DFT results

MACE-MPA-0 (machine-learned potential) gives substitutional Ga on the B site in Mg2B (P-3m1, trigonal) (1/18 substitution) a substitution energy E_sub of 1.20 eV.
r2SCAN predicts that substitutional Sb on the Ti site in Ruddlesden–Popper Sr3Ti2O7 (I4/mmm, tetragonal) (1/8 substitution) has a substitution energy E_sub of 6.59 eV.
vdW-DF3-opt2 gives substitutional Sb on the Ta site in tantalum monoxide (Pm-3m, cubic) (1/12 substitution) (remark: doubtful: it includes the strain energy of another functional's geometry) a substitution energy E_sub of 3.96 eV.
PBEsol predicts that substitutional Ge on the Al site (site 2 of 7) in Al7P3As4 (R3m, rhombohedral) (1/21 substitution) has a substitution energy E_sub of 1.76 eV.
PET-OMat-S+D3(BJ) (machine-learned potential) gives Ni substituting for In in CuAu-ordered CuInS2 (P-4m2) (1 in 8) a substitution energy E_sub of 1.19 eV.
PET-MAD-S 1.6 (machine-learned potential) gives substitutional Al on the Ge site in Pd6Ge2As (P31m, trigonal) (1/12 substitution) a substitution energy E_sub of -1.01 eV.
r2SCAN predicts that substitutional Ga on the Pb site in Th5Pb3 (P63/mcm, hexagonal) (1/12 substitution) has a substitution energy E_sub of 0.15 eV.
SOGGA11 predicts that As substituting for S (next to 2 Ca and 4 Sn) in CaSn3S4 (Cmmm) (1 in 16) (remark: doubtful: it includes the strain energy of another functional's geometry) has a substitution energy E_sub of 1.36 eV.
r2SCAN predicts that V substituting for Hf (site 1 of 3) in Hf3Ti2Se9Te (P3m1) (1 in 9) (remark: doubtful: it includes the strain energy of another functional's geometry) has a substitution energy E_sub of 2.49 eV.
HSE06 gives substitutional Zr on the Hf site (site 1 of 3) in Hf5RuZn4 (P4/mmm, tetragonal) (1/20 substitution) (remark: doubtful: it includes the strain energy of another functional's geometry) a substitution energy E_sub of -0.21 eV.
r2SCAN gives Zn substituting for Al (site 3 of 3) in Ag3InAl2Se6 (I-4) (1 in 4) a substitution energy E_sub of 1.61 eV.
r2SCAN+SOC predicts that substitutional Au on the Zn site in Rh2NiZn4 (I4/mmm, tetragonal) (1/16 substitution) has a substitution energy E_sub of 1.07 eV.
MACE-MPA-0 (machine-learned potential) gives substitutional O on the P site in La8As3P3N (R-3m, rhombohedral) (1/6 substitution) a substitution energy E_sub of -1.95 eV.
r2SCAN predicts that substitutional Cd on the Li site (site 1 of 2) in wurtz-kesterite Li2ZnGeSe4 (1/8 substitution) has a substitution energy E_sub of 2.16 eV.
MACE-MPA-0 (machine-learned potential) predicts that substitutional Zn on the In site (3-fold site) in Ba3In5 (P63/mmc, hexagonal) (1/20 substitution) has a substitution energy E_sub of 0.50 eV.
PBEsol predicts that substitutional Ca on the Sr site (site 1 of 2) in SrAuP (P-6m2, hexagonal) (1/12 substitution) has a substitution energy E_sub of 0.15 eV.
r2SCAN+D3(BJ) gives substitutional Ga on the Hg site (site 1 of 3) in MgHg3Zn2Te6 (P3m1, trigonal) (1/9 substitution) (remark: doubtful) a substitution energy E_sub of 0.20 eV.
r2SCAN predicts that substitutional Ti on the Nb site in lithium niobite (R3m, rhombohedral) (1/13 substitution) has a substitution energy E_sub of -0.53 eV.
r2SCAN gives substitutional Be on the Ni site in ε-FeSi-type nickel monosilicide (1/16 substitution) a substitution energy E_sub of 2.30 eV.
rVV10 gives Zr substituting for Am in AmSb (R-3m) (1 in 14) (remark: doubtful: it includes the strain energy of another functional's geometry) a substitution energy E_sub of 0.19 eV.
r2SCAN+D3(BJ) gives substitutional Ge on the B site (next to 1 F and 3 O) in BiB2O4F (P32, trigonal) (1/6 substitution) a substitution energy E_sub of 4.55 eV.
PBEsol gives Y substituting for La (9-fold site) in La4NiGa3 (Pmm2) (1 in 16) a substitution energy E_sub of -0.18 eV.
r2SCAN+D3(BJ) predicts that substitutional Cl on the S site (site 4 of 4) in V2TaMoS8 (P-6m2, hexagonal) (1/24 substitution) has a substitution energy E_sub of -0.61 eV.
PBEsol gives substitutional Zr on the Ta site in ScSiGeTaO8 (I-4m2, tetragonal) (1/4 substitution) a substitution energy E_sub of 0.44 eV.
HSE06 predicts that substitutional Sb on the Ge site (8-fold site) in La2ScRh4Ge3 (C222, orthorhombic) (1/9 substitution) (remark: doubtful: it includes the strain energy of another functional's geometry) has a substitution energy E_sub of -0.49 eV.
HSE06 predicts that Hf substituting for Zr in Zr2RhPt3Si4 (P-4m2) (1 in 8) (remark: doubtful: it includes the strain energy of another functional's geometry) has a substitution energy E_sub of 0.37 eV.
LAK predicts that substitutional Nb on the Al site in C11b Cr2Al (1/9 substitution) (remark: doubtful: it includes the strain energy of another functional's geometry) has a substitution energy E_sub of 0.74 eV.
r2SCAN predicts that substitutional Al on the Ga site in CdGaSbTe (R3m, rhombohedral) (1/7 substitution) has a substitution energy E_sub of -0.15 eV.
SCAN predicts that substitutional In on the Ti site in TiPtS4 (P-3m1, trigonal) (1/4 substitution) (remark: doubtful: it includes the strain energy of another functional's geometry) has a substitution energy E_sub of 3.86 eV.
PBEsol predicts that Ir substituting for Pt (site 4 of 4) in Fe3Pt5 (P2/m) (1 in 20) has a substitution energy E_sub of 0.44 eV.
PBEsol gives substitutional Pb on the Cu site in CuInGe2O6 (R3, rhombohedral) (1/4 substitution) a substitution energy E_sub of 0.23 eV.
r2SCAN predicts that substitutional Ge on the In site (site 1 of 2) in Na3InP2 (P21/c, monoclinic) (1/8 substitution) (remark: doubtful) has a substitution energy E_sub of 1.23 eV.